## Zn2As2O7 (space group C2/m, No. 12)
GGA-PBEsol results
lowest zone-center optical phonon frequency (negative if imaginary): -94.19 1/cm